r²SCAN+rVV10 gives Pt₂NbSe₄Te₂ (Cm, #8) (uniaxial strain ∥ [010]: +0.5%) a longest center-to-vertex distance in the Se coordination polyhedron of 2.670 Å and an average transverse strain of -0.215 %.
HSE06+D3 gives C₁₀H₆Se₂ (P1̄, #2) a longest center-to-vertex distance in the Se coordination polyhedron of 1.880 Å.
PBEsol gives ZrHfO₂Se₂ (Pmm2, #25) a longest center-to-vertex distance in the Se coordination polyhedron of 2.770 Å.
r²SCAN+D3(BJ) predicts that Zr₃S₃Se₂Te (Cm, #8) ((001) plane strained biaxially by -4.5%) has a longest center-to-vertex distance in the Se coordination polyhedron of 2.684 Å and an εzz (z normal to the (001) plane) of 2.499 %.